With hybrid DFT (HSE06), we obtain for Fe2InO4 (space group C2/m) an effective mass of a hole (m*h) of 8.5 m0, a smallest principal hole effective mass of 3.8 m0, a valence band DOS mass of 8.9 m0 and a NV (300 K) of 6.7e+20 per cm³.

Calculations on CsRuP2O7 (space group #5) with DFT (r2SCAN) yield a mh* (∥ b) of 5.9 m0 and an effective hole mass along a direction 3° from the a axis of 7.4 m0.

Calculations on Ag2CuF4 (space group #65) with DFT (r2SCAN) yield a hole effective mass along the c axis of 2.6 m0.

With DFT (r2SCAN), we obtain for LiScOSe (space group #119) an in-plane (ab) hole effective mass of 0.43 m0.

Calculations on C16H13NO5S2Se (space group #4) with r2SCAN+rVV10 yield a mh* (∥ b) of 14 m0 and a mh* (⊥ bc plane) of 31 m0.

With DFT (r2SCAN), we obtain for Mn2IrS4 (space group #91) an in-plane (ab) hole effective mass of 6.2 m0 and a hole effective mass along the c axis of 4.0 m0.

Calculations on Cs2PbAt2Cl2 (space group #139) with r2SCAN+rVV10 yield an in-plane (ab) hole effective mass of 0.58 m0.

With DFT (r2SCAN), we obtain for ZnSnP2 (zinc tin diphosphide) (space group #115) an in-plane (ab) hole effective mass of 0.38 m0 and a hole effective mass along the c axis of 0.42 m0.

With r2SCAN+U, we obtain for BaSr2Cr2O8 (space group #5) an effective hole mass along a direction 5° from the a axis of 3.6 m0, a mh* (∥ b) of 6.9 m0 and a hole mass 5° off the ab-plane normal of 15 m0.

Calculations on C11H11AgN2O3S (space group P-1) with r2SCAN+rVV10 yield an effective hole mass along a direction 6° from the a axis of 1.3 m0, a m*h (12° off [01−1]) of 5.0 m0 and a m*h (15° off [1−1−1]) of 9.2 m0.

With DFT (r2SCAN), we obtain for RbNdBeF6 (space group #11) a mh* (∥ b) of 8.5 m0, an effective hole mass along a direction tilted 12° from the c axis of 15 m0 and a hole effective mass at 12 degrees from the direction perpendicular to the bc plane of 40 m0.

With DFT (r2SCAN), we obtain for Ag2PbTiF8 (space group #10) a mh* (∥ b) of 4.7 m0 and an out-of-plane hole effective mass (⊥ ab) of 9.6 m0.

With r2SCAN+rVV10, we obtain for C7H12Cl3CuNO (space group P-1) a hole effective mass along the c axis of 2.6 m0.

Calculations on Cs4Y3ScSe8 (space group #166) with r2SCAN+rVV10 yield an in-plane (ab) hole effective mass of 0.51 m0 and a hole effective mass along the c axis of 4.0 m0.

With r2SCAN+U+rVV10, we obtain for C4H8K2N4NiO10 (space group #14) an effective hole mass along a direction 6° from the a axis of 4.9 m0 and a hole mass 6° off the ab-plane normal of 7.5 m0.

With DFT (r2SCAN), we obtain for SrTcO3 (space group #74) a hole mass along the a-axis of 1.5 m0, a hole effective mass along the c axis of 1.6 m0 and a mh* (∥ b) of 7.6 m0.

With r2SCAN+rVV10, we obtain for CrO3 (chromic anhydride) (space group #26) a hole effective mass along the c axis of 3.0 m0, a mh* (∥ b) of 4.1 m0 and a hole mass along the a-axis of 8.3 m0.

Calculations on BaV2MoO8 (space group #12) with r2SCAN+U yield a mh* (∥ b) of 2.0 m0 and an effective hole mass along a direction 3° from the a axis of 7.7 m0.

With r2SCAN+rVV10, we obtain for Tl2PbHgBr4 (space group #12) a mh* (∥ b) of 0.32 m0, an effective hole mass along a direction 10° from the a axis of 0.55 m0 and a hole mass 10° off the ab-plane normal of 1.9 m0.

Calculations on Rb3Mn2Cl7 (space group #139) with r2SCAN+U+rVV10 yield an in-plane (ab) hole effective mass of 7.5 m0 and a hole effective mass along the c axis of 4.6 m0.

With r2SCAN+rVV10, we obtain for RbAg2BiCl6 (space group #146) an in-plane (ab) hole effective mass of 1.8 m0 and a hole effective mass along the c axis of 1.2 m0.

With r2SCAN+U+rVV10, we obtain for C5H6N2NiO6 (space group #2) a hole effective mass along the c axis of 0.66 m0 and an effective mass of holes at 17° to the b-axis of 19 m0.

With r2SCAN+rVV10, we obtain for SrSnGe2S6 (space group #15) a m*h (26° off [101]) of 0.71 m0, a mh* (∥ b) of 3.2 m0 and a m*h (9° off [10−1]) of 6.5 m0.

With r2SCAN+rVV10, we obtain for EuGeBr4 (space group #5) a mh* (∥ b) of 8.5 m0.

Calculations on Cs5CrCl8 (space group #65) with r2SCAN+U+rVV10 yield a hole effective mass along the c axis of 3.5 m0, a mh* (∥ b) of 12 m0 and a hole mass along the a-axis of 27 m0.

With r2SCAN+rVV10, we obtain for RbLiInBr3 (space group #11) a mh* (∥ b) of 5.4 m0 and a m*h (3° off [101]) of 8.6 m0.

Calculations on MoH5C9O3F3 (space group P1) with r2SCAN+rVV10 yield an effective hole mass along a direction tilted 2° from the c axis of 20 m0 and an effective hole mass along a direction 10° from the a axis of 46 m0.

Calculations on C12H15N3S (space group #2) with r2SCAN+rVV10 yield an effective mass of holes at 5° to the b-axis of 7.6 m0, a hole mass 18° off the ab-plane normal of 8.3 m0 and an effective hole mass along a direction 20° from the a axis of 33 m0.

With DFT (r2SCAN), we obtain for In2CrTeO8 (space group #65) a hole mass along the a-axis of 4.7 m0, a mh* (∥ b) of 7.6 m0 and a hole effective mass along the c axis of 10 m0.

With r2SCAN+rVV10, we obtain for SrB2Br8 (space group C2/c) a mh* (∥ b) of 5.4 m0 and an effective hole mass along a direction 11° from the a axis of 25 m0.

Calculations on Sr3CoNb2O9 (space group #12) with r2SCAN+U yield a hole mass along the a-axis of 4.2 m0, a mh* (∥ b) of 11 m0 and a hole effective mass along the c axis of 43 m0.

Calculations on PbPaVO5 (space group #15) with DFT (r2SCAN) yield a m*h (13° off [10−1]) of 1.9 m0, a m*h (6° off [101]) of 4.2 m0 and a mh* (∥ b) of 28 m0.